Simulation summary

| Compound | Space group | Method | Surface energy γ [J m-2] |
|---|---|---|---|
| cubic Ca₆HfO₈(311) slab | Fm3̄m, No. 225 | r²SCAN | 1.46 |